Compound & Space group & System & Theory & Remark & Result & measured \\
\hline
Cu3Pt & Pm-3m & manganese replacing platinum (Mn_{Pt}), substitution level 1/8 & DFT-HSE06 & - & density of states N(E) averaged over approximately E_F ± 0.4 eV 0.211 states/eV per atom; electron spin polarization in an energy window around E_F -9.26 %; total spin moment per cell 4.961 μ_B; maximum local spin moment 4.405 μ_B & - \\
BaCuBSe3 & C2/m & (001) surface, 7.1 Å film & vdW-DF & - & electron affinity χ 2.97 eV & - \\
Pd3Al & I4/mcm & - & DFT-PBEsol & - & density of states N(E) averaged over approximately E_F ± 0.2 eV 0.540 states/eV per atom; VRH shear modulus G 50.02 GPa; VRH Young's modulus 137.7 GPa; second-order elastic constant C11 299.8 GPa; second-order elastic constant C12 103.0 GPa; second-order elastic constant C13 156.4 GPa & - \\
AlNi2Ta (110) & Fm-3m & 6.3 Å slab & DFT-HSE06 & - & calculated electronic band gap 0.00 eV & bulk AlNi2Ta (Heusler, Fm-3m): band gap 0 eV (a metal, no gap) \\
SnPbCa2O6 & P21/c & - & DFT-r2SCAN & - & electron effective mass 0.47 m_e & - \\
C38-type manganese aluminum germanide & - & gallium replacing germanium (Ga_{Ge}), substitution level 1/8 & DFT-r2SCAN & - & density of states N(E) averaged over approximately E_F ± 0.4 eV 0.337 states/eV per atom; electron spin polarization in an energy window around E_F 23.38 %; total spin moment per cell 18.05 μ_B; maximum local spin moment 2.498 μ_B & - \\
Sn4AgAu2 (10-11) & R-3m & 3.9 Å slab & DFT (LDA) & - & density of states N(E) averaged over approximately E_F ± 0.2 eV 0.524 states/eV per atom & - \\
Ag3TeS3F & R3m & - & DFT-PBEsol & - & strong-absorption edge at α = 10 × 10⁴ cm⁻¹ 1.677 eV; reflectance at 589 nm 28.82 %; n at 589 nm 2.973; extinction coefficient at 589 nm 0.961; n at 193 nm 2.172; extinction coefficient at 193 nm 1.071 & - \\
ZnPtBa & P-6m2 & - & DFT-PBEsol & - & atomic volume 25.1 Å3/atom & - \\
ordered Sn0.5Ge0.125Si0.375 & Amm2 & lead replacing germanium (Pb_{Ge}), substitution level 1/4 & DFT-r2SCAN & - & substitution energy E_sub 0.76 eV & - \\
ordered K2LiAl0.5Ga0.5P2 & I222 & - & HSEsol & - & electron effective mass 0.67 m_e & - \\
Pt2TaSSe5 & Cm & - & HSE06+D3(BJ) & - & density of states N(E) averaged over approximately E_F ± 0.4 eV 0.317 states/eV per atom & - \\
AlCoMn2 & F-43m & - & SCAN & - & E_form -0.20 eV atom⁻¹ & - \\
Ti5HfC3 & C2/m & neutral missing carbon atom (v_{C}) (site 4 of 4), relative to the pure elements, supercell of 36 atoms & mBEEF & doubtful: it includes the strain energy of another functional's geometry & energy of formation 2.68 eV & - \\
rubidium silver bismuth chloride (100) & I4/m & 3.7 Å slab & DFT-r2SCAN & - & ionization potential (IP) 5.52 eV & - \\
Cu3NiPt2 (100) & C2/m & 11.7 Å slab & DFT-HSE06 & - & calculated electronic band gap 0.00 eV & - \\